{"compound": "La3Cu", "space_group": "P4/mmm", "system": "(110) surface, 12.8 Å film", "method": "r²SCAN+SOC", "mean density of states in a window of roughly ±0.2 eV centred on E_F [states/eV per atom]": 1.334}